- Al2 Co4 Nb1 Ti1 (P-4m2), Zr incorporated on the Nb sublattice, 1 in every 4 substituted: r²SCAN DOS near E_F (about ±0.4 eV) 0.744 states/eV per atom
- Ag4 Zr1 (C2/m): r²SCAN DOS near E_F (about ±0.4 eV) 0.424 states/eV per atom, shear modulus (VRH average) 28.79 GPa, E_VRH 79.31 GPa, Voigt-Reuss-Hill Poisson ratio ν_VRH 0.378, isotropic aggregate V_P 3.909 km s⁻¹, v_t (polycrystal) 1.734 km s⁻¹
- Pt6 Rh1 Ru1 (P4/mmm): N12 DOS near E_F (about ±0.4 eV) 1.550 states/eV per atom
- Pt3 Rh1 Sc3 (R-3), Pd incorporated on the Rh sublattice (14-fold site), 1 in every 4 substituted: r²SCAN DOS near E_F (about ±0.4 eV) 0.466 states/eV per atom
- Co3 La7 Y1 (P3), neutral antisite Y on the La sublattice (site 3 of 3), 33-site supercell: GGA-PBEsol DOS near E_F (about ±0.4 eV) 1.177 states/eV per atom
- S1 Se9 Sn3 Ti2 (P1), neutral antisite S on the Se sublattice (site 8 of 9), 30-site supercell: r2SCAN+D3(BJ) DOS near E_F (about ±0.4 eV) 0.302 states/eV per atom
- B2 Co9 Ge4 (I-42m), neutral B vacancy defect, 30-site supercell: GGA-PBEsol DOS near E_F (about ±0.4 eV) 1.003 states/eV per atom, electron spin polarization in an energy window around E_F -20.37 %, total magnetic moment per cell 7.452 μB, maximum site-projected spin moment 0.550 μB
- Co1 Ir1 Si2 Sr1 (I-4m2): r²SCAN DOS near E_F (about ±0.4 eV) 0.351 states/eV per atom
- Nb5 Ta7 (Cmmm), Mo incorporated on the Nb sublattice (site 3 of 3), 1 in every 10 substituted: r²SCAN DOS near E_F (about ±0.4 eV) 1.279 states/eV per atom
- Al1 La3 S7 Ti1 (P6_3), Cl incorporated on the S sublattice (site 3 of 3), 1 in every 14 substituted: GGA-PBEsol DOS near E_F (about ±0.4 eV) 0.334 states/eV per atom, electron spin polarization in an energy window around E_F 14.67 %, total magnetic moment per cell 3.792 μB, maximum site-projected spin moment 0.961 μB
- zirconium monosulfide (ZrS) (P4/nmm), W incorporated on the Zr sublattice, 5% W doping: HSE DOS near E_F (about ±0.4 eV) 0.408 states/eV per atom
- Ga2 Ir1 Sc1 (P2_1/m), Ta incorporated on the Sc sublattice, 1 in every 8 substituted: HSE DOS near E_F (about ±0.4 eV) 0.422 states/eV per atom
- Fe2 Ge2 Th1 (I4/mmm), neutral Th vacancy defect, 25-site supercell: HSE DOS near E_F (about ±0.4 eV) 0.469 states/eV per atom
- B4 In1 N4 P1 (R3m), neutral B vacancy defect (site 1 of 4), 40-site supercell: HSEsol DOS near E_F (about ±0.4 eV) 0.117 states/eV per atom
- thallium nickelate (TlNiO3) (Pnma): r²SCAN DOS near E_F (about ±0.4 eV) 0.147 states/eV per atom, electron spin polarization in an energy window around E_F 94.50 %, maximum site-projected spin moment 0.990 μB
- TaPt (P4/nmm), neutral Ta vacancy, 32-atom cell: TM DOS near E_F (about ±0.4 eV) 0.557 states/eV per atom
- Nb3VGa2C2 (P3m1), Ge substituting for Ga (next to 6 Ga, 3 Nb and 3 V), 1 in 8: r²SCAN DOS near E_F (about ±0.4 eV) 0.451 states/eV per atom
- Al3 Pt1 Si2 Y3 (P-62m): GGA-PBEsol DOS near E_F (about ±0.4 eV) 0.375 states/eV per atom
- Mn1 Ni3 Pd1 (Imm2): r²SCAN DOS near E_F (about ±0.4 eV) 0.750 states/eV per atom, electron spin polarization in an energy window around E_F -54.84 %, maximum site-projected spin moment 3.748 μB
- Nb3 Ta10 (P-1), neutral Ta vacancy defect (next to 8 Ta), 26-site supercell: HSE DOS near E_F (about ±0.4 eV) 0.992 states/eV per atom
- Co3 Cu1 (P3m1), Zn incorporated on the Cu sublattice (site 3 of 3), 16.7% Zn doping: r²SCAN DOS near E_F (about ±0.4 eV) 0.684 states/eV per atom, electron spin polarization in an energy window around E_F -60.86 %, total magnetic moment per cell 31.23 μB, maximum site-projected spin moment 1.823 μB
- Co3 Fe2 (I4/mmm), neutral Fe vacancy defect, 25-site supercell: r²SCAN DOS near E_F (about ±0.4 eV) 0.547 states/eV per atom, electron spin polarization in an energy window around E_F -53.22 %, total magnetic moment per cell 52.36 μB, maximum site-projected spin moment 2.906 μB
- C4 Hf1 Ta2 W1 (R3m), Zr incorporated on the Ta sublattice (site 3 of 4), 25% Zr doping: GGA-PBEsol DOS near E_F (about ±0.4 eV) 0.300 states/eV per atom
- Nb5 Se4 (I4/m): r2SCAN+D3(BJ)-ATM DOS near E_F (about ±0.4 eV) 0.510 states/eV per atom